Within DFT-r2SCAN, Si substituting for Al at the Σ3 (112)[1-10] symmetric tilt grain boundary in RhAl with the CsCl structure (site of lowest segregation energy, one solute atom per 0.87 nm²) is found to have a shortest Si-Rh distance from the solute of 2.47 Å, a shortest Si-Al distance from the solute of 2.68 Å, a Bader charge of the silicon solute of 0.52 e and a volume of the Voronoi polyhedron around the Si solute of 13.1 Å^3.